DFT results

BiOS in No. 139, holes by HSE06 + SOC -> S (900 K, doping 1e+18 cm⁻³) 375 μV/K, S (900 K, doping 1e+19 cm⁻³) 563 μV/K, S (900 K, doping 1e+20 cm⁻³) 372 μV/K, S (900 K, doping 1e+21 cm⁻³) 176 μV/K
Ba3SrTa2O9 in No. 164, electron transport by r²SCAN + SOC -> S (900 K, doping 1e+18 cm⁻³) -752 μV/K, S (900 K, doping 1e+19 cm⁻³) -554 μV/K, S (900 K, doping 1e+20 cm⁻³) -358 μV/K, S (900 K, doping 1e+21 cm⁻³) -169 μV/K
Ca3Cu2Zn2P4 in P-3m1, electrons by HSE06 + SOC -> S (900 K, doping 1e+18 cm⁻³) 73 μV/K, S (900 K, doping 1e+19 cm⁻³) -407 μV/K, S (900 K, doping 1e+20 cm⁻³) -328 μV/K, S (900 K, doping 1e+21 cm⁻³) -156 μV/K
CuAu-ordered GaAlAs2 in P-4m2, holes by r²SCAN + SOC -> S (900 K, doping 1e+18 cm⁻³) 659 μV/K, S (900 K, doping 1e+19 cm⁻³) 462 μV/K, S (900 K, doping 1e+20 cm⁻³) 272 μV/K, S (900 K, doping 1e+21 cm⁻³) 121 μV/K
monoclinic silver sulfocyanide, electron transport by r²SCAN + SOC -> S (900 K, doping 1e+18 cm⁻³) -732 μV/K, S (900 K, doping 1e+19 cm⁻³) -534 μV/K, S (900 K, doping 1e+20 cm⁻³) -338 μV/K, S (900 K, doping 1e+21 cm⁻³) -163 μV/K
Mg3Nb2O8 in No. 64, electron transport by HSE06 + SOC -> S (900 K, doping 1e+18 cm⁻³) -815 μV/K, S (900 K, doping 1e+19 cm⁻³) -617 μV/K, S (900 K, doping 1e+20 cm⁻³) -419 μV/K, S (900 K, doping 1e+21 cm⁻³) -226 μV/K
NaH2AsO4·H2O in No. 11, holes by HSE06 + SOC (remark: The holes are so heavy that they may hop rather than move in bands, which the calculation assumes) -> S (900 K, doping 1e+18 cm⁻³) 874 μV/K, S (900 K, doping 1e+19 cm⁻³) 676 μV/K, S (900 K, doping 1e+20 cm⁻³) 478 μV/K, S (900 K, doping 1e+21 cm⁻³) 280 μV/K
LaIrO3 in Pnma, holes by r²SCAN + SOC (remark: The undoped crystal's own electrons and holes change the coefficient by 10 μV/K or more up to 10¹⁹ per cm³ at 900 K, and the second set's often at heavier doping and lower temperature too. Those values hang on the gap, and on giving electrons and holes the same relaxation time. r2SCAN usually makes a gap too narrow. HSE06 gives these bands a gap of 2.16 eV) -> S (900 K, doping 1e+18 cm⁻³) 104 μV/K, S (900 K, doping 1e+19 cm⁻³) 538 μV/K, S (900 K, doping 1e+20 cm⁻³) 374 μV/K, S (900 K, doping 1e+21 cm⁻³) 185 μV/K
cesium hexafluorotitanate(IV) in No. 225, holes by r²SCAN + SOC (remark: The holes are so heavy that they may hop rather than move in bands, which the calculation assumes) -> S (900 K, doping 1e+18 cm⁻³) 962 μV/K, S (900 K, doping 1e+19 cm⁻³) 763 μV/K, S (900 K, doping 1e+20 cm⁻³) 565 μV/K, S (900 K, doping 1e+21 cm⁻³) 367 μV/K
pyrochlore Sn2Ta2O7, holes by r²SCAN + SOC (remark: The undoped crystal's own electrons and holes change the coefficient by 10 μV/K or more up to 10¹⁸ per cm³ at 900 K, and the second set's often at heavier doping and lower temperature too. Those values hang on the gap, and on giving electrons and holes the same relaxation time. r2SCAN usually makes a gap too narrow. HSE06 gives these bands a gap of 2.27 eV; The holes are so heavy that they may hop rather than move in bands, which the calculation assumes) -> S (900 K, doping 1e+18 cm⁻³) 745 μV/K, S (900 K, doping 1e+19 cm⁻³) 631 μV/K, S (900 K, doping 1e+20 cm⁻³) 433 μV/K, S (900 K, doping 1e+21 cm⁻³) 230 μV/K
MgGaAlS4 in I-4, electrons by HSE06 + SOC -> S (900 K, doping 1e+18 cm⁻³) -531 μV/K, S (900 K, doping 1e+19 cm⁻³) -338 μV/K, S (900 K, doping 1e+20 cm⁻³) -189 μV/K, S (900 K, doping 1e+21 cm⁻³) -124 μV/K
BiAlO3 in No. 54, electron transport by r²SCAN + SOC -> S (900 K, doping 1e+18 cm⁻³) -533 μV/K, S (900 K, doping 1e+19 cm⁻³) -336 μV/K, S (900 K, doping 1e+20 cm⁻³) -156 μV/K
Rb2C6O4Br2·2H2O in No. 14, holes by HSE06 + SOC -> S (900 K, doping 1e+18 cm⁻³) 771 μV/K, S (900 K, doping 1e+19 cm⁻³) 573 μV/K, S (900 K, doping 1e+20 cm⁻³) 374 μV/K, S (900 K, doping 1e+21 cm⁻³) 166 μV/K
USb2O6 in No. 12, holes by r²SCAN + SOC (remark: The undoped crystal's own electrons and holes change the coefficient by 10 μV/K or more up to 10¹⁸ per cm³ at 900 K, and the second set's often at heavier doping and lower temperature too. Those values hang on the gap, and on giving electrons and holes the same relaxation time. r2SCAN usually makes a gap too narrow. HSE06 gives these bands a gap of 2.43 eV) -> S (900 K, doping 1e+18 cm⁻³) 636 μV/K, S (900 K, doping 1e+19 cm⁻³) 456 μV/K, S (900 K, doping 1e+20 cm⁻³) 263 μV/K, S (900 K, doping 1e+21 cm⁻³) 103 μV/K
Ca2ZrTiO6 in No. 14, holes by r²SCAN + SOC -> S (900 K, doping 1e+18 cm⁻³) 923 μV/K, S (900 K, doping 1e+19 cm⁻³) 725 μV/K, S (900 K, doping 1e+20 cm⁻³) 527 μV/K, S (900 K, doping 1e+21 cm⁻³) 330 μV/K
magnesium indium selenide in No. 166, electron transport by r²SCAN + SOC (remark: The undoped crystal's own electrons and holes change the coefficient by 10 μV/K or more up to 10¹⁸ per cm³ at 900 K, and the second set's often at heavier doping and lower temperature too. Those values hang on the gap, and on giving electrons and holes the same relaxation time. r2SCAN usually makes a gap too narrow. HSE06 gives these bands a gap of 1.17 eV) -> S (900 K, doping 1e+18 cm⁻³) -370 μV/K, S (900 K, doping 1e+19 cm⁻³) -206 μV/K, S (900 K, doping 1e+20 cm⁻³) -73 μV/K
Ca6Te5Se in No. 12, holes by r²SCAN + SOC -> S (900 K, doping 1e+18 cm⁻³) 603 μV/K, S (900 K, doping 1e+19 cm⁻³) 406 μV/K, S (900 K, doping 1e+20 cm⁻³) 216 μV/K, S (900 K, doping 1e+21 cm⁻³) 73 μV/K
SnP2S6 in No. 146, electron transport by r²SCAN + SOC -> S (900 K, doping 1e+18 cm⁻³) -702 μV/K, S (900 K, doping 1e+19 cm⁻³) -505 μV/K, S (900 K, doping 1e+20 cm⁻³) -312 μV/K, S (900 K, doping 1e+21 cm⁻³) -135 μV/K
InAlSb2 in No. 122, electron transport by HSE06 + SOC -> S (900 K, doping 1e+18 cm⁻³) -584 μV/K, S (900 K, doping 1e+19 cm⁻³) -392 μV/K, S (900 K, doping 1e+20 cm⁻³) -222 μV/K, S (900 K, doping 1e+21 cm⁻³) -102 μV/K
CaMgP2Se6 in No. 146, holes by HSE06 + SOC -> S (900 K, doping 1e+18 cm⁻³) 787 μV/K, S (900 K, doping 1e+19 cm⁻³) 589 μV/K, S (900 K, doping 1e+20 cm⁻³) 391 μV/K, S (900 K, doping 1e+21 cm⁻³) 199 μV/K
orthorhombic calcium bismuth tantalate, electron transport by HSE06 + SOC -> S (900 K, doping 1e+18 cm⁻³) -660 μV/K, S (900 K, doping 1e+19 cm⁻³) -462 μV/K, S (900 K, doping 1e+20 cm⁻³) -268 μV/K, S (900 K, doping 1e+21 cm⁻³) -116 μV/K
Ca2HfZrN4 in No. 10, holes by r²SCAN + SOC (remark: The undoped crystal's own electrons and holes change the coefficient by 10 μV/K or more up to 10¹⁸ per cm³ at 900 K, and the second set's often at heavier doping and lower temperature too. Those values hang on the gap, and on giving electrons and holes the same relaxation time. r2SCAN usually makes a gap too narrow. HSE06 gives these bands a gap of 1.37 eV) -> S (900 K, doping 1e+18 cm⁻³) 252 μV/K, S (900 K, doping 1e+19 cm⁻³) 432 μV/K, S (900 K, doping 1e+20 cm⁻³) 252 μV/K, S (900 K, doping 1e+21 cm⁻³) 122 μV/K
ScSnSe3 in No. 36, holes by r²SCAN + SOC (remark: The undoped crystal's own electrons and holes change the coefficient by 10 μV/K or more up to 10²¹ per cm³ at 300 K, up to 10²¹ at 600 K and up to 10²¹ at 900 K, and the second set's often at heavier doping and lower temperature too. Those values, of which some even have their sign reversed, hang on the overlap, and on giving electrons and holes the same relaxation time. r2SCAN can close a real gap. HSE06 gives these bands no gap) -> S (900 K, doping 1e+18 cm⁻³) 1 μV/K, S (900 K, doping 1e+19 cm⁻³) 1 μV/K, S (900 K, doping 1e+20 cm⁻³) 1 μV/K, S (900 K, doping 1e+21 cm⁻³) -5 μV/K
Ta2FePtSn2 in I-42d, holes by r²SCAN + SOC (remark: The undoped crystal's own electrons and holes change the coefficient by 10 μV/K or more up to 10¹⁹ per cm³ at 900 K, and the second set's often at heavier doping and lower temperature too. Those values hang on the gap, and on giving electrons and holes the same relaxation time. HSE06 gives these bands a gap of 1.33 eV) -> S (900 K, doping 1e+18 cm⁻³) 59 μV/K, S (900 K, doping 1e+19 cm⁻³) 575 μV/K, S (900 K, doping 1e+20 cm⁻³) 414 μV/K, S (900 K, doping 1e+21 cm⁻³) 221 μV/K